First-principles data

formula	case	theory	lowest Hirshfeld spin population on one ethylmethylamido ligand	highest Hirshfeld spin population on one ethylmethylamido ligand
gaseous LaH(NEtMe)2⁺	doublet, cation of: bis(ethylmethylamido)hydridolanthanum	ωB97X-D3(BJ)	0.05	0.94